Simulation summary

We ran r²SCAN+rVV10 on a neutral Sn-on-Ti antisite (next to 4 S and 2 Se) in a sheet of TiSnS3Se (36-atom cell) (remark: doubtful) and found that its conduction band minimum below the vacuum level is 5.63 eV.
We ran r2SCAN meta-GGA on a neutral Ti self-interstitial (Ti_{i}) in Ba3Ti2InO9 in P-3m1 (30-atom cell, from the pure elements) and found that its formation energy is -3.06 eV.
We ran HSE06 hybrid DFT on AuAsTe in Pnma and found that its density of states within about 0.4 eV of the Fermi energy is 0.220 states/eV per atom.
We ran r2SCAN meta-GGA on Lu replacing Y (Lu_{Y}) (next to 1 Sc, 8 Y and 4 Zn) in Y2ScZn in P4mm (1 in 16) and found that its density of states within about 0.4 eV of the Fermi energy is 1.164 states/eV per atom.
Measurements on undoped TaNO (P21/c) find a band gap of 2.5 eV. We ran HSE06 hybrid DFT on Mg replacing Ta (Mg_{Ta}) in β-TaNO (1 in 8) (remark: doubtful: the cells may be in different spin or electronic states, so their differences needn't come from the stated change) and found that its theoretical maximum gap around the Fermi energy is 1.464 eV and its theoretical E_gap (HOMO-LUMO) is 1.464 eV.
When actinium oxybromide(100) surface in P4/nmm (4.3 Å film) is calculated with r2SCAN meta-GGA, the ionisation energy is 6.76 eV.
When Mg2Cd3Se2Te3(100) surface in I-4m2 (8.9 Å film) is calculated with PET-OMat-S+D3(BJ) (machine-learned potential), the surface energy σ is 0.43 J m⁻².
We ran HSE06 hybrid DFT on SrVZnF6(11-20) surface in P312 (8.1 Å film) and found that its theoretical bandgap is 2.65 eV.
We ran BEEF-vdW on a neutral vacancy on the Al sublattice (V_{Al}) (next to 4 Cu and 4 Rh) in Rh3CuAl4 in Pmmm (32-atom cell) and found that its density of states within about 0.4 eV of the Fermi energy is 0.410 states/eV per atom.
We ran HISS on Ag3AuSn4Sb4 in P-43m and found that its theoretical bandgap is 0.00 eV.
We ran HSE06 hybrid DFT on Hf7ZrFe2Ni2As4 in Cm and found that its density of states within about 0.4 eV of the Fermi energy is 0.477 states/eV per atom.
We ran r2SCAN meta-GGA on EuHg3(0001) surface in P63/mmc (7.6 Å film) (remark: not the ground state; doubtful) and found that its density of states within about 0.2 eV of the Fermi energy is 0.712 states/eV per atom.